Crystal  Symmetry  Functional  Reflectivity (450 nm) [%]  Reflectivity (550 nm) [%]  Reflectivity (633 nm) [%]  Reflectivity (650 nm) [%]
CaIn<sub>4</sub>  C2/m  r²SCAN  70  68  67  67
Ba<sub>2</sub>RhCuZn<sub>6</sub>  Fm-3m  r²SCAN  59  45  44  45
Ca<sub>2</sub>PdAl<sub>3</sub>  P6<sub>3</sub>/mmc  r²SCAN  58  55  57  57
IrIn<sub>3</sub>F  Cmmm  r2SCAN+rVV10  25  15  20  23
Rh<sub>3</sub>VS<sub>4</sub>  P-43m  r²SCAN  46  36  47  52
Mg<sub>5</sub>In<sub>2</sub>Al  I4/mmm  r²SCAN  86  87  86  86
YPtCuSn2  I-4m2  r²SCAN  46  45  50  51
ZrIn<sub>2</sub>  Cmmm  r²SCAN  54  55  54  53